Simulation summary

the reaction Ir(C2H4)2(acac)* → Ir(CH3C(O)CC(CH3)O)(C2H4)2* + H* on Ir(211) precovered with 2.2 B per nm², 1.82 nm² cell, acac: acetylacetonate by rev-vdW-DF2 (remark: this method missed its lab check on clean surfaces' barriers; it may split as it lands) → activation barrier relative to the adsorbed reactant 0.53 eV
surface step SiIOC(CH₃)(CHC(CH₃)(O))* → acac* + SiI* on the Co/Si-terminated CoSi₂(110) surface, acac: acetylacetonate by RPBE//rev-vdW-DF2 (remark: the saddle has no imaginary mode on a rigid slab; the surface itself rearranges; the barrier may be too low, as DFT didn't follow the whole path) → activation barrier relative to the adsorbed reactant 0.32 eV
the reaction SiHCl3* → SiCl3* + H* on Si-terminated tetragonal MoSi2(112) precovered with 16.9 F per nm², 1.24 nm² cell by optB88-vdW//rev-vdW-DF2 (remark: the same calculation in rev-vdW-DF2 missed its lab check on clean surfaces' barriers; the surface itself rearranges; the layer has a lower arrangement that the search missed; the layer rearranges into a higher form than its reference, and a lower one may exist; may include a further rebuilding of the surface; further bonds break past the saddle) → activation barrier relative to the adsorbed reactant 3.34 eV
reaction Al(CH3CH(CH2)CH3)3* → Al(CH3CH(CH2)CH3)2* + CH3CH(CH2)CH3* on Al-terminated θ-CuAl2(001) precovered with 1.6 Me-amd per nm², 1.83 nm² cell, Me-amd: N,N'-dimethylacetamidinate by rev-vdW-DF2 (remark: this method missed its lab check on clean surfaces' barriers) → activation barrier relative to the adsorbed reactant 0.23 eV, Ea,app (from the gas-phase reactant) -1.24 eV
reaction Ru(tmm)(CO)3* → Ru(tmm)(CO)2* + CO* on Ru(10-15) precovered with 2.4 tmm per nm², 1.69 nm² cell, tmm: trimethylenemethane by rev-vdW-DF2 (remark: this method missed its lab check on clean surfaces' barriers; a ligand is bound by another atom than usual) → activation barrier relative to the adsorbed reactant 0.05 eV
dissociation of Al(CH₃CH(CH₂)CH₃)Cl₂* into AlCl₂* and CH₃CH(CH₂)CH₃* on Al-terminated Ni₂Al₃(10-11) by RPBE//rev-vdW-DF2 → activation barrier relative to the adsorbed reactant 1.19 eV, Ea,app (from the gas-phase reactant) -0.29 eV
the reaction CCHCHCC* → CCHCHC* + C* on Al/Ru-terminated RuAl(110) by optB88-vdW//rev-vdW-DF2 (remark: the same calculation in rev-vdW-DF2 missed its lab check) → activation barrier relative to the adsorbed reactant 1.31 eV
elementary step Al(CH₃)ClI* → Al(CH₃)Cl* + I* on the Al/Cu-terminated η2-CuAl(001) surface, with cell axes ordered b < c < a by optB88-vdW//rev-vdW-DF2 (remark: the same calculation in rev-vdW-DF2 missed its lab check) → activation barrier relative to the adsorbed reactant 0.41 eV, Ea,app (from the gas-phase reactant) -1.80 eV
elementary step Hf(NH₂)Br₃* → Hf(NH₂)Br₂* + Br* at the Hf/N-terminated (100) surface of HfN by optB88-vdW//rev-vdW-DF2 (remark: the same calculation in rev-vdW-DF2 missed its lab check) → activation barrier relative to the adsorbed reactant 0.90 eV
Si₃H₈* scission to SiH₃SiH₂SiH₂* + H* on Si-terminated PtSi (011) (axis convention b < a < c) precovered by 6.3 Cl nm⁻², supercell area of 1.58 nm² by r2SCAN+rVV10//rev-vdW-DF2 (remark: the same calculation in rev-vdW-DF2 missed its lab check on clean surfaces' barriers; the surface itself rearranges) → activation barrier relative to the adsorbed reactant 0.85 eV, reverse barrier height, Eb,rev, from products at infinite separation on the surface 0.78 eV, Ea,app (from the gas-phase reactant) 0.48 eV
reaction TaCp(CO)3* → Ta(CO)3* + (Cp)* on N-terminated ε-TaN(10-11) by rev-vdW-DF2 (remark: this method missed its lab check) → activation barrier relative to the adsorbed reactant 0.30 eV
reaction Ni(CH3C(CH2)CH3)Cl* → NiCl* + CH3C(CH2)CH3* on Al-terminated NiAl(100) by r2SCAN+rVV10//rev-vdW-DF2 (remark: the same calculation in rev-vdW-DF2 missed its lab check; a bond is so stretched that an adsorbate may be little more than its pieces; the barrier may be too low, as DFT didn't follow the whole path) → activation barrier relative to the adsorbed reactant 0.64 eV
SiH₃Cl* → SiH₃* + Cl* on a CoSi(100) slab (Co/Si-terminated) with a preadsorbed Cl coverage of 8.5 nm⁻², supercell area of 1.17 nm² by RPBE//rev-vdW-DF2 (remark: the surface itself rearranges; an adsorbed state may be short-lived; the saddle has no imaginary mode on a rigid slab; the layer rearranges into a higher form than its reference, and a lower one may exist; the reactant is unbound in this method, so this means little) → activation barrier relative to the adsorbed reactant 4.69 eV
the reaction CCHCHCHC* → CHCHCHC* + C* on Rh(100) by r2SCAN+rVV10//rev-vdW-DF2 (remark: the same calculation in rev-vdW-DF2 missed its lab check) → activation barrier relative to the adsorbed reactant 1.39 eV
Si₂Cl₆* scission to SiCl₂SiCl₃* + Cl* on Si-terminated IrSi (011) (axis convention b < a < c) precovered by 19.1 Ir nm⁻², supercell area of 1.57 nm² by r2SCAN+rVV10//rev-vdW-DF2 (remark: the same calculation in rev-vdW-DF2 missed its lab check on clean surfaces' barriers; the surface itself rearranges; the saddle is mainly another motion than the bond's breaking) → activation barrier relative to the adsorbed reactant 0.10 eV, Ea,app (from the gas-phase reactant) -1.03 eV
SiIOCH₃* → CH₃O* + SiI* on the Si-terminated HfSi(210) surface (b < c < a) by rev-vdW-DF2 (remark: this method missed its lab check) → activation barrier relative to the adsorbed reactant 0.56 eV
decomposition HCOOH* → HCO* + OH* at 2.3 (EtCp) nm⁻² precoverage on Mo(110), supercell area of 1.75 nm² by optB88-vdW//rev-vdW-DF2 (remark: the same calculation in rev-vdW-DF2 missed its lab check on clean surfaces' barriers) → activation barrier relative to the adsorbed reactant 0.42 eV, reverse barrier height, Eb,rev, from products at infinite separation on the surface 1.73 eV
step *Co(acac)3 → *Co(CH₃C(O)CHC(CH₂)O)(acac)2 + *H on the (0001) facet of cobalt, acac: acetylacetonate by rev-vdW-DF2 (remark: this method missed its lab check; close to its periodic image, so may depend on the cell's size; the barrier may be far too high, as the path may not begin at the reactant's lowest pose; it probably has a faster way to split) → activation barrier relative to the adsorbed reactant 0.61 eV, Ea,app (from the gas-phase reactant) -1.99 eV
reaction MoOCl₄* → MoOCl₃* + Cl* on Si-terminated Mo₃Si(110) precovered with 3.0 N(CH₃)₂ per nm², supercell area of 1.35 nm² by optB88-vdW//rev-vdW-DF2 (remark: the same calculation in rev-vdW-DF2 missed its lab check on clean surfaces' barriers; the layer rearranges into a higher form than its reference, and a lower one may exist) → activation barrier relative to the adsorbed reactant 0.22 eV, Ea,app (from the gas-phase reactant) -3.06 eV, change in apparent activation energy relative to the clean surface, both measured from the gas phase 0.39 eV
Al(CH₃)₂I–Cl bond-breaking step Al(CH₃)₂ClI* → Al(CH₃)₂I* + Cl* on Al-terminated D023-ZrAl₃(110) by r2SCAN+rVV10//rev-vdW-DF2 (remark: the same calculation in rev-vdW-DF2 missed its lab check) → activation barrier relative to the adsorbed reactant 0.62 eV
the reaction Ti(CH3)2Cp2* → Ti(CH2)(CH3)Cp2* + H* on Si-terminated C54-TiSi2(111) precovered with 2.8 (Cp) per nm², 1.82 nm² cell by optB88-vdW//rev-vdW-DF2 (remark: the same calculation in rev-vdW-DF2 missed its lab check on clean surfaces' barriers; the layer rearranges into a higher form than its reference, and a lower one may exist) → activation barrier relative to the adsorbed reactant 1.07 eV, change in apparent activation energy relative to the clean surface, both measured from the gas phase 0.29 eV
elementary step AlH(CH₃)₂* → Al(CH₃)₂* + H* on IrAl(110) (Al/Ir termination, CH₃ precoverage 7.8 nm⁻²), supercell area of 1.02 nm² by r2SCAN+rVV10//rev-vdW-DF2 (remark: the same calculation in rev-vdW-DF2 missed its lab check on clean surfaces' barriers; an adsorbed state may be short-lived; the surface itself rearranges; the layer rearranges into a higher form than its reference, and a lower one may exist) → activation barrier relative to the adsorbed reactant 0.48 eV, reverse barrier height, Eb,rev, from products at infinite separation on the surface 1.44 eV
BHOC(CH₃)(CHC(CH₃)(O))* → BOC(CH₃)(CHC(CH₃)(O))* + H* on Pt(111) by rev-vdW-DF2 (remark: this method missed its lab check; the saddle has no imaginary mode on a rigid slab) → activation barrier relative to the adsorbed reactant 0.07 eV
the reaction H2* → 2 H* on Al/Rh-terminated RhAl(110) precovered with 6.9 Cl per nm², 1.01 nm² cell by r2SCAN+rVV10//rev-vdW-DF2 (remark: the same calculation in rev-vdW-DF2 missed its lab check on clean surfaces' barriers) → activation barrier relative to the adsorbed reactant 0.05 eV, reverse barrier height, Eb,rev, from products at infinite separation on the surface 0.59 eV, change in apparent activation energy relative to the clean surface, both measured from the gas phase 0.40 eV
reaction Ni(CH2CHCH2)(Cp)* → Ni(Cp)* + CH2CHCH2* on Ni-terminated δ-Ni2Si(100) (axes b < a < c) precovered with 4.8 I per nm², supercell area of 1.05 nm² by rev-vdW-DF2 (remark: this method missed its lab check on clean surfaces' barriers; a lower path may have been missed; DFT didn't follow the whole path) → activation barrier relative to the adsorbed reactant 1.17 eV, Ea,app (from the gas-phase reactant) 0.34 eV
elementary step CH₃N* → CH₂N* + H* at the Si/Ti-terminated (0001) surface of Ti₅Si₃ by r2SCAN+rVV10//rev-vdW-DF2 (remark: the same calculation in rev-vdW-DF2 missed its lab check; run without spin, with rev-vdW-DF2's change with spin added; the program warned about an electronic state) → activation barrier relative to the adsorbed reactant 0.87 eV
reaction Ru(C6H6)* → Ru(cyclo[CCHCHCHCHCH])* + H* on Ru/Si-terminated CsCl-type RuSi(110) precovered with 14.4 Si per nm², supercell area of 0.97 nm² by rev-vdW-DF2 (remark: this method missed its lab check on clean surfaces' barriers; the surface itself rearranges; the barrier may be too low, as DFT didn't follow the whole path) → activation barrier relative to the adsorbed reactant 1.79 eV, reverse barrier height, Eb,rev, from products at infinite separation on the surface 1.40 eV